First-principles data

At the HSE level, polar orthorhombic (Pca21) ZrO2 with 12.5% Ge on the cation sites, the dopants filling adjacent cation planes in turn, normal to the a axis (stress-free, Zr28Ge4O64 cell, single domain, axis 1 the long one and 3 along the polarization as counted from fluorite) (remark: not checked against measurements) shows a 33 component of the piezoelectric strain tensor d of -1.3 pm/V, a 31 component of the piezoelectric strain tensor d of -4.8 pm/V, a 32 component of the piezoelectric strain tensor d of -1.9 pm/V, a 15 component of the piezoelectric strain tensor d of -3.9 pm/V, a 24 component of the piezoelectric strain tensor d of 8.5 pm/V and an effective piezoelectric coefficient d33,f of a clamped film along c of -3.20 pm/V.
At the B2GP-PLYP-D3(BJ)//ωB97X-D3(BJ) level, the gas-phase ion-pair formation e⁻ + SiH3(OEt) → SiH3⁻ + OEt⁺ (rearranged) + e⁻ (remark: not checked against measurements) shows a 0 K thermochemical threshold energy of 9.74 eV.
According to r²SCAN, a Bi-for-Si substitution (Bi_{Si}) in β-Si3N4 has a Q_Bader(Bi), q = +1 of 2.18 e, a Q_Bader(Bi), q = 0 of 1.62 e, a Q_Bader(Bi), q = -1 of 1.61 e, a Q_Bader(Bi), q = -2 of 1.09 e and a Q_Bader(Bi), q = -3 of 0.60 e.
According to rev-vdW-DF2, ruthenium cluster (n = 4) on a bare monoclinic-phase HfO2(-111) substrate (lowest form found, unreacted with the surface) (remark: the same calculation in r2SCAN+rVV10 missed its lab check; rests on an intact structure that is metastable against reacting with the surface) has a cluster binding energy per atom vs. separated adatoms on the surface (positive = bound) of 1.47 eV and an E_(N−1) + E_1 − E_N (adsorbed clusters and isolated adatom) of 2.34 eV.
At the HSE06 on r2SCAN geometries level, an In atom (bonded to 5 O; 3.35 Å from the defect) at interstitial H (charge -1; as a hydroxyl; nearest metals Ga at 2.4 Å, Zn at 2.7 Å, In at 2.7 Å, Ga at 2.9 Å and Ga at 3.0 Å) in amorphous InGaZnO4 (remark: such values missed their lab check, which had only other elements; a learned potential made the glass; metals trap two of the electrons, and in HSE06 such forms are almost never as stable as charge +1; includes a lasting rearrangement of the glass) shows a ¹¹⁵In nuclear quadrupole coupling constant (C_Q) of 250 MHz.
At the rev-vdW-DF2 level, BF* + * → B* + F* on Mo(110), with * a surface site (remark: this method missed its lab check) shows an activation energy (E_a) relative to the adsorbed reactant state of 1.44 eV.
At the HSE06 ΔSCF on r2SCAN+rVV10 geometries level, a surface Zr atom (bonded to 6 O, and to N of the adsorbate; 1.3 Å below the adsorbate-free surface's top heavy atom) beside intact adsorbed SiMe2(NMe2)2 on hydroxylated monoclinic ZrO2(-111), with 4.5 bridging OH per nm² (coverage 0.75 per nm²) (remark: its lab check passed, but had no case like this; its calibration, in a metal, may not carry over; a bond of the surface opens; less sure for a transition metal in a compound) shows a Zr 3d5/2 binding energy (referenced to the vacuum level of the adsorbate-free surface, calibrated to one measured line) of 186.36 eV.
According to unimolecular rate theory on CCSD(T)//PBE0-D3(BJ), gaseous BHBr2 (10 Pa in 100 Pa of N2) (remark: the same calculation in ωB97M-V missed its lab check on main-group rates) has a log10 of the summed rate of all one-step unimolecular decomposition pathways in s⁻¹ at 100 °C of -33.8, a log10 of the summed rate of all one-step unimolecular decomposition pathways in s⁻¹ at 200 °C of -24.2, a log10 of the summed rate of all one-step unimolecular decomposition pathways in s⁻¹ at 300 °C of -18.0 and a log10 of the summed rate of all one-step unimolecular decomposition pathways in s⁻¹ at 400 °C of -13.7.
At the RPBE//rev-vdW-DF2 level, Mo(NH2)F adsorbed on Mo/N-terminated β-Mo2N(001) (remark: the same calculation in rev-vdW-DF2 missed its lab check) shows a formation energy w.r.t. Mo(s) + HF(g) + NH3(g) + H2(g) of -0.83 eV.
At the HSE level, Zr on Al's site in YAG (Y3Al5O12) (Ia-3d) (on the 16a site with 6 O neighbours at a mean 1.92 Å) (remark: a lower state may be missing; the carriers may be the host's own; a charge may not be stable; a further charge may be stable; this method missed its lab check) shows a lowest stable charge state q of -1 e.
According to r2SCAN ΔSCF, Pt on Si's site in diamond cubic Si (Fd-3m) (charge 0, atom: Si with 1 Pt at 2.34 Å and 3 Si at 2.34 to 2.39 Å, 2.3 Å from the defect) (remark: such values missed their lab check; the ground state's spin is unsure; one k-point can split like atoms by about 0.3 eV; the frozen core may make Si's shifts 10 to 20% too large) has a binding-energy shift of the Si 2p photoemission peak from its position in the defect-free material of 0.12 eV, an initial-state Si 2p binding-energy shift with respect to the pristine crystal of 0.33 eV and a ΔE_B(Si 2p) due to final-state effects (vs. the pristine host) of -0.21 eV.
At the r²SCAN level, InAs:B (F-43m, N_B = 5.6×10²⁰ cm⁻³, 3.12% of In sites) (periodic array of neutral dopants, at the undoped r2SCAN+rVV10 lattice, no spin-orbit coupling) (remark: not checked against measurements) shows an Ω_cell × rms electron–dopant matrix element M_kk′ for k and k′ 0.90 Å⁻¹ apart at 1.27 eV from the band edge of 230 eV Å³.
According to r²SCAN, an O atom (bonded to 1 In and 3 Zn; 3.56 Å from the defect) at an O vacancy holding two H (charge 0; as two H on metals; the missing O was bonded to 2 In and 1 Ga; nearest metals Ga at 1.8 Å, In at 2.1 Å, Zn at 3.0 Å, In at 3.2 Å and Zn at 3.4 Å) in a-In–Ga–Zn–O with cation ratio In:Ga:Zn = 5:1:6 (remark: not checked against measurements; a learned potential made the glass; includes a lasting rearrangement of the glass; with the core hole its sign may differ) has an initial-state O 1s core-level binding energy shift relative to the O average in the defect-free film of 0.11 eV and an O 1s BE shift (initial state only, same atom, defective minus pristine) of 0.04 eV.
According to optB88-vdW//rev-vdW-DF2, the reaction Ru(EtCp)(dmpd)* → Ru(cyclo[C(CHCH3)CHCHCHCH])(dmpd)* + H* on Ru(0001) precovered with 7.5 NH per nm² (1.59 nm² cell, dmpd: 2,4-dimethylpentadienyl) (remark: the same calculation in rev-vdW-DF2 missed its lab check on clean surfaces' barriers) has an activation energy (E_a) relative to the adsorbed reactant state of 0.98 eV.
At the r2SCAN+rVV10 level, a single Ir adatom at a B step (with a triangular microfacet), with Sb in every second site of its edge, of Ir(111) (remark: this method missed its lab check on metal adatoms; the added element's arrangement is assumed; one such structure, met by chance) shows an atomic adsorption energy with respect to the isolated atom, once incorporated into or reconstructing the surface of -7.931 eV.
According to r²SCAN, Cl substituting for Ni at the metastable form of the coincidence interface of Si-terminated NiSi2(111) with N-terminated TiN(111) (substituting for Ni 1.4 Å from the interface plane, one solute atom per 0.88 nm², matched at 7:12 surface cells, rotated by 10.9°, TiN strained by -2.8% and -2.8%) (remark: not checked against measurements; an idealized interface, with no sites tried inside the TiN; the clean interface may be only metastable; the solute relaxes over 1 Å off that site) has an energy of the segregated solute minus that of the solute on a substitutional site in bulk NiSi2 of -3.60 eV.
At the r²SCAN level, one F atom captured by the Co monovacancy in cobalt silicide (CoSi) (P2_13) (F next to 1 Si) (remark: rough, from a coarse k-mesh) shows a relaxation volume ΔV_rel of 4.1 Å3.
According to r²SCAN, Be migration by the vacancy mechanism in wurtzite GaN (P63mc) (path: the lowest for long-range travel within one plane, on Ga's site, paired with a vacancy of Ga, charge -4) (remark: the pair may not be bound; a rival form or path lies close; not checked against measurements) has a migration barrier at a hydrostatic volumetric strain of -1.5% of 2.056 eV, a migration barrier at a hydrostatic volumetric strain of +1.5% of 1.837 eV, an E_m at -2% biaxial (001) in-plane strain of 2.276 eV, an E_m at +2% biaxial (001) in-plane strain of 1.599 eV, a lowest migration barrier over all orientations with uniaxial stress along [100] giving -1% strain of 1.997 eV and a lowest migration barrier over all orientations with uniaxial stress along [100] giving +1% strain of 1.870 eV.
At the r2SCAN+rVV10 on rev-vdW-DF2 geometries level, an ordered monolayer of the sulfonic acid C4H10O3S (R-SO3H → RSO3* + ½ H2, R = butyl) on clean cobalt (0001) surface (3.17 molecules per nm², 1 per cell) (remark: not checked against measurements; uncertain by about 0.2 μB) shows a change in spin moment of the ferromagnetic slab upon adsorption of 0.5 μB per molecule.
According to PBE0-D3(BJ), gaseous BiMe2(nPr) has a shortest Bi–C bond distance between the central atom and a ligand of 2.251 Å, a longest center-to-ligand Bi-C distance of 2.260 Å, a partial charge on the central Bi from IAO population analysis of 0.70 e and an atoms-in-molecules (AIM) charge of the central Bi atom of 0.93 e.
At the DD-PBE0 on HSE06 geometries level, the vacancy-F pair (v_{Sn}–F_{O}) in rutile SnO2 (P4_2/mnm) (charge -2, spin 1/2, about C1 symmetry, nucleus: O with 2 Sn at 2.07 to 2.10 Å, with the most spin) shows a ¹⁷O A_iso of -50.8 MHz, an electron–nuclear dipolar coupling constant T for ¹⁷O (A∥ = A_iso + 2T) of -134 MHz, a ¹⁷O quadrupolar coupling constant C_Q of -14.2 MHz and a spin density integrated over the atom's Voronoi cell of 0.913 electrons.
According to RPBE on r2SCAN geometries, Cu substituted at the Ni position in non-crystalline Ni55W45 (mean over sites) (remark: not checked against measurements; a learned potential made the glass) has an E_f of the substitutional defect relative to bulk Cu and bulk Ni of 0.55 eV.
According to transition-state theory on r2SCAN+rVV10, the reaction Si-O + HBr → Si-Br + H-O of one molecule with one Si-O bond in methyl-terminated OSG (SiCOH) with Me/Si = 1.0 (Si22C22O33H66 cell) (at one 1.63 Å bond picked as typical, with the attacked Si bonded to 3 O and 1 C, and the leaving O to 2 Si at an angle of 148° to the bond) (remark: not checked against measurements; the glass is a bond-switching model; may be several orders of magnitude too high; rough, as the saddle's unstable mode wasn't resolved; no tunnelling or back reaction) has a log₁₀ k (k in s⁻¹, from the reactant complex, 25 °C) of -13.7 and a log10(r/s⁻¹) for the per-bond rate r at 25 °C and an equilibrium gas pressure of 1 bar of -17.6.
According to RPBE//rev-vdW-DF2, an adlayer of atomic Si on Si-terminated tetragonal WSi2(112) (1.24 nm² cell) (remark: not checked against measurements; the surface itself rearranges) has an integral formation energy per adsorbate at 7.2 nm⁻², SiH4(g)/H2(g) references of 0.11 eV, an integral formation energy per adsorbate at 14.5 nm⁻², SiH4(g)/H2(g) references of 0.18 eV and an integral formation energy per adsorbate at 16.9 nm⁻², SiH4(g)/H2(g) references of 0.24 eV.
According to DD-r2SCAN, an oxygen–hafnium divacancy (v_{O}–v_{Hf}) in hafnon (HfSiO4) (in its lowest form at each charge) (remark: not checked against measurements) has an algebraically smallest eigenvalue of P_ij, the elastic dipole tensor, in the 0 charge state (positive if the crystal expands) of -5.4 eV, a middle principal value of the elastic dipole tensor P_ij at q = 0 (positive = expands the crystal) of 9.8 eV and a highest principal component of the elastic dipole tensor, P_max (charge state 0, positive for expansion of the host) of 21.4 eV.
According to PBEsol on HSE06 geometries, the vacancy-F pair (v_{Si}–F_{O}) in alpha-quartz SiO2 (charge -2, spin 1/2, about C1 symmetry, nucleus: Si with 4 O at 1.61 to 1.62 Å, 4.23 Å from the atom with the most spin) (remark: HSE06, which gave the structure, may spread the hole too far; the isotropic part lacks core polarization) has an isotropic hyperfine constant a(²⁹Si) of -5.42 MHz and a ²⁹Si anisotropic HFCC A_aniso (A∥ = A_iso + 2A_aniso) of -0.59 MHz.
At the r2SCAN+rVV10//rev-vdW-DF2 level, the reaction Ti(CH3)Cl3(g) + 2 SiCl4(g) + 6 H2(g) → TiSi2(s) + CH4(g) + 11 HCl(g) (remark: this method missed its lab check, putting depositions too far uphill) shows a reaction energy without zero-point or thermal corrections of 7.77 eV, a ΔG_rxn (200 °C, each gas at 1 bar) of 5.74 eV, a ΔG_rxn (300 °C, each gas at 1 bar) of 5.29 eV and a ΔG_rxn (400 °C, each gas at 1 bar) of 4.86 eV.
According to r2SCAN+rVV10, (001)-oriented polar orthorhombic ZrO2 (space group Pca2_1) between short-circuited (111)-oriented platinum electrodes (8 cation planes thick, fcc Pt strained to fit the film, abrupt single-domain model, polarization counted from cubic fluorite) (remark: not checked against measurements) has a minimum principal strain of the electrode matched to the film (tensile positive) of -5.3 % and an upper principal value of the electrode's lattice-mismatch strain when fitted to the film (positive if stretched) of 5.0 %.
According to r2SCAN+rVV10, SiH4/fluorinated α-Al2O3(0001) (15.3 bridging F nm⁻²) (coverage 0.73 per nm², intact) has a surface distortion energy of 0.00 eV, an energy cost of distorting the adsorbate from its free geometry to its adsorbed geometry of 0.00 eV, an interaction energy of the deformed adsorbate and surface of -0.16 eV, a nonlocal dispersion component of E_ads of -0.12 eV, a ΔE_ZPE on adsorption of 0.03 eV and a highest normal-mode wavenumber of the adsorbate in the harmonic approximation of 2241 1/cm.
At the PBE0-D3(BJ)//ωB97X-D3(BJ) level, the reaction InOF(g) + e⁻ → InO(g) + F⁻(g) (remark: not checked against measurements) shows a 0 K thermochemical threshold energy of 0.60 eV.
According to PBEsol on HSE06 geometries, a Si dangling bond (backed by three C) with added F (charge 0; 0.2 Å into the 4H-SiC from the interface; nearest its centre are F at 0.8 Å, Si at 0.8 Å and C at 2.2 Å) in a stack of heterostructure of SiO2 on 4H-SiC with (11-20) substrate orientation (remark: atoms' shifts narrowly missed their lab check; one small model of the interface) has an initial-state Si 2p binding energy shift due to the defect, for a single atom 3.0 Å from the defect centre of 0.04 eV, a defect-induced ΔE_B(Si 2p) (initial state, averaged over 2 atoms 3.1 Å from the defect center, lower of 2 distinct values there) of 0.01 eV, a defect-induced initial-state Si 2p binding-energy shift for one atom 3.1 Å from the defect center (higher-valued of 2 site types at that distance) of 0.06 eV, an initial-state O 1s binding energy shift due to the defect, for a single atom 3.1 Å from the defect centre of -0.03 eV, an initial-state C 1s binding energy shift due to the defect, for a single atom 3.2 Å from the defect centre of -0.03 eV and an initial-state O 1s binding energy shift due to the defect, for a single atom 3.2 Å from the defect centre of -0.23 eV.
At the scalar-relativistic PBE0 level, a free pair of neutral boron and rhenium atoms (lowest electronic state found, relative to the separate atoms) (remark: not checked against measurements; lacks spin-orbit coupling, which matters here) shows an energy relative to the separated atoms at R = 1.3 Å of 5.295 eV, an energy relative to the separated atoms at R = 1.4 Å of 1.287 eV, an energy relative to the separated atoms at R = 1.5 Å of -1.112 eV and an energy relative to the separated atoms at R = 1.6 Å of -2.460 eV.